DFT results

According to r2SCAN, intermetallic ZrNi4Be in P6/mmm (partner: Ru(0001)) has a work of adhesion to Ru(0001) by r2SCAN of 4.95 J/m² and a wetting ratio with Ru(0001) by r2SCAN of 0.88.

According to r2SCAN, DyNi4B in P6/mmm has a work of adhesion to Ru(0001) by r2SCAN of 4.44 J/m².